With BEEF-vdW, we obtain for orthorhombic Y2Rh3Al9 in Cmcm a ΔEf of -0.82 eV/atom.
With DFT-HSE06, we obtain for Cs2CeO3 in Cmc21 a ΔEf of -2.32 eV/atom.
Calculations on orthorhombic ordered MgTe0.75S0.25 in Pmn21 with r²SCAN+rVV10 yield a ΔEf of -1.17 eV/atom.
With DFT-HSE06, we obtain for orthorhombic Tb3GaO6 in Cmc21 a ΔEf of -3.28 eV/atom.
With DFT-r2SCAN, we obtain for tetragonal Sc5MgCo4 in P4/mmm a ΔEf of -0.27 eV/atom.
Calculations on TaGa in Cmcm with r²SCAN+rVV10 yield a ΔEf of -0.29 eV/atom.
Calculations on hexagonal Al5C3N in P63mc with r²SCAN+rVV10 yield a ΔEf of -0.49 eV/atom.
Calculations on orthorhombic HfAsTe in Immm with r²SCAN+rVV10 yield a ΔEf of -0.93 eV/atom.
Calculations on cubic PtGaSn in F-43m with r²SCAN+rVV10 yield a ΔEf of -0.54 eV/atom.
With r²SCAN+rVV10, we obtain for Na2CuAlP2 in Ibam a ΔEf of -0.57 eV/atom.
With r²SCAN+rVV10, we obtain for hexagonal aluminum monoxycarbide in P63mc a ΔEf of -1.46 eV/atom.
Calculations on V6Fe7 in R-3m with DFT-r2SCAN yield a ΔEf of 0.01 eV/atom.
Calculations on 2H-BaMnO3 in P63/mmc with r²SCAN+U yield a ΔEf of -2.54 eV/atom.
Calculations on monoclinic NbIrMoS7 in C2/m (treated as non-magnetic) with r²SCAN+D4 yield a ΔEf of -0.74 eV/atom.
Calculations on monoclinic SrMg6Zn3 in C2/m with r²SCAN+rVV10 yield a ΔEf of -0.12 eV/atom.
With DFT-r2SCAN, we obtain for BaNi2(AsO4)2 in R-3 a ΔEf of -1.75 eV/atom.